Q: What does HSE06 give for MnWNbTa (space group Imm2)?
A: The computed band gap is 0.00 eV.

Task: estimate the GGA-PBEsol result for AlGa<sub>2</sub>Hf (space group I4/mmm).
Answer: computed band gap 0.00 eV

Task: estimate the LDA result for Ba<sub>2</sub>Sb<sub>2</sub>O<sub>5</sub> (space group P2<sub>1</sub>/c).
Answer: average volume per atom 16.7 Å3/atom

Q: What does HSE06 give for MgPb3Sn2Te6 (space group C2/m)?
A: The shortest Mg–neighbor distance in the first coordination shell is 3.004 angstrom and the distance from Mg to its farthest first-shell neighbor is 3.073 angstrom.

Task: estimate the PET-OMat-S (machine-learned potential) result for Ag<sub>5</sub>MgSr (space group I-4m2).
Answer: average volume per atom 21.3 Å3/atom

Q: What does r²SCAN+rVV10 give for MnPtSe<sub>4</sub> (space group P2/m) (remark: not the ground state)?
A: The largest atomic spin magnetic moment is 3.479 μB.

Task: estimate the r²SCAN result for BaP<sub>3</sub> (space group C2/m) (+2% biaxial strain parallel to (100)).
Answer: cell parameter a 11.60 angstrom, lattice parameter b 7.848 angstrom, c-axis length 4.873 angstrom, density 3.745 g/cm3, mean nearest-neighbour distance 2.458 angstrom and shortest P–neighbor distance in the first coordination shell 2.188 angstrom

Q: What does r²SCAN give for NbTiSi<sub>2</sub>As<sub>2</sub> (space group P4mm)?
A: The average volume per atom is 15.9 Å3/atom.

Q: What does HSE06 give for chromium tetraboride (CrB<sub>4</sub>) (space group Immm) (+1.6% biaxial strain parallel to (001)) (remark: without LO-TO splitting)?
A: The highest-frequency Γ mode without LO–TO splitting is 985 cm-1.

Q: What does GGA-PBEsol give for GaBN<sub>2</sub> (space group P-4m2)?
A: The average volume per atom is 8.4 Å3/atom.

Q: What does HSE06 give for TiWSi4 (space group F222)?
A: The formation energy per atom is -0.45 eV atom⁻¹.

Task: estimate the PET-OMAD-S (machine-learned potential) result for Tl<sub>2</sub>SBr<sub>5</sub>Cl (space group I4mm).
Answer: average volume per atom 27.7 Å3/atom

Q: What does optB88-vdW give for Zr4Rh4BiSb3 (space group P-43m)?
A: The average volume per atom is 21.4 Å3/atom.

Task: estimate the SevenNet-l3i5 (machine-learned potential) result for Zn<sub>3</sub>Ru<sub>2</sub>La (space group P6/mmm).
Answer: frequency of the lowest Γ-point optical mode (negative values denote imaginary frequencies) -71.10 cm-1

Task: estimate the GGA-PBEsol result for BiLi<sub>3</sub>S<sub>4</sub> (space group I-42m).
Answer: average volume per atom 21.9 Å3/atom

Task: estimate the HSE06 result for Hg2Ga2O5 (space group R3m).
Answer: formation energy per atom -0.98 eV atom⁻¹

Task: estimate the GGA-PBEsol result for Na2TaBiO6 (space group R3) (at 2 GPa).
Answer: computed band gap 1.42 eV

Task: estimate the MACE-MPA-0 (machine-learned potential) result for Hg4S2SeTe (space group I-42m).
Answer: elastic constant C<sub>44</sub> 16.35 GPa, Poisson's ratio (Voigt–Reuss–Hill average) 0.360, polycrystalline longitudinal elastic wave velocity v<sub>l</sub> 2.811 km/s, transverse acoustic velocity v<sub>T</sub> in polycrystalline form 1.313 km/s and elastic Debye temperature θ<sub>D</sub> 140.8 K

Q: What does PBEsol+SOC give for Zn<sub>2</sub>AgCa<sub>2</sub> (space group Immm)?
A: The computed band gap is 0.00 eV.

Task: estimate the HSE06 result for Al<sub>2</sub>CuRh<sub>2</sub> (space group P3m1) (remark: without LO-TO splitting).
Answer: highest-frequency Γ mode without LO–TO splitting 347 cm-1

Q: What does HSE06 give for Cs3RbCu2P2 (space group Pm)?
A: The cell parameter a is 6.387 angstrom, the lattice parameter b is 6.307 angstrom, the c-axis length is 6.940 angstrom, the density is 4.273 g/cm3, the mean nearest-neighbour distance is 2.918 angstrom and the β (conventional cell) is 110.7 degrees.

Q: What does AM05 give for ZnPd<sub>3</sub>Al<sub>2</sub> (space group P4/mmm) (at the lattice parameters of Mg<sub>2</sub>Pd<sub>3</sub>Zn)?
A: The electronic density of states near the Fermi level (within about 0.2 eV) is 0.433 states/eV per atom.

Task: estimate the PET-OMAD-S (machine-learned potential) result for VMo (space group Pm-3m).
Answer: average volume per atom 14.0 Å3/atom

Task: estimate the vdW-DF3-opt1 result for CrZr<sub>4</sub> (space group R-3m).
Answer: average volume per atom 19.9 Å3/atom